Simulation summary

crystal & space group & theory & ΔEf [eV atom⁻¹] \\
\hline
orthorhombic RbK2PbCl5 & Immm, #71 & r2SCAN+rVV10 & -1.9 \\
tetragonal CuRuO4 & I4_1/a, #88 & r2SCAN+U+rVV10 & -0.8 \\